Calculated properties

amorphous InGaZnO4 (cooled at 270 K/ps), O atom (bonded to 2 In and 2 Zn; 3.88 Å from the defect) at interstitial H (charge -1; as a hydroxyl; nearest metals In at 2.5 Å, In at 2.5 Å, In at 2.8 Å, Zn at 2.8 Å and In at 3.0 Å) by HSE06 on r²SCAN geometries (remark: such values missed their lab check; a learned potential made the glass; metals trap two of the electrons, and in HSE06 such forms are almost never as stable as charge +1) -> ¹⁷O quadrupolar coupling constant C_Q 3.72 MHz